{"formula": "rhombohedral In4BP2Sb3", "sg": "R3m, no. 160", "xc": "PET-OMAD-S (machine-learned potential)", "formation energy from the elements [eV per atom]": 0.08}
{"formula": "tetragonal ZrHfCO", "sg": "P4/mmm, no. 123", "xc": "LDA", "cell volume per atom [Å3/atom]": 11.8}